DFT results

HCOOH adsorbate on the Ir(111) slab with a pre-existing adlayer of 1.9 Cp rings/nm², slab area 1.61 × 10⁻¹⁴ cm² per cell by r²SCAN+rVV10//rev-vdW-DF2 (remark: the same calculation in rev-vdW-DF2 missed its lab check on clean surfaces; the layer has a lower arrangement that the search missed; the clean surface's cell may differ in width) => weakening of adsorption relative to the clean surface (positive if weaker) 0.14 eV
N2H4 on Me-amd-precovered Ru(0001) (3.1 Me-amd/nm²), 1.59 nm² cell, Me-amd: N,N'-dimethylacetamidinate by r²SCAN+rVV10//rev-vdW-DF2 (remark: the same calculation in rev-vdW-DF2 missed its lab check on clean surfaces; the clean surface's cell may differ in width) => weakening of adsorption relative to the clean surface (positive if weaker) 1.04 eV
CHOH(ad) on a Rh(111) slab preloaded with 1.9 C5H4Et groups per nm², slab area 1.57 × 10⁻¹⁴ cm² per cell by RPBE//rev-vdW-DF2 (remark: the same calculation in rev-vdW-DF2 missed its lab check on clean surfaces; the clean surface's cell may differ in width) => weakening of adsorption relative to the clean surface (positive if weaker) -0.12 eV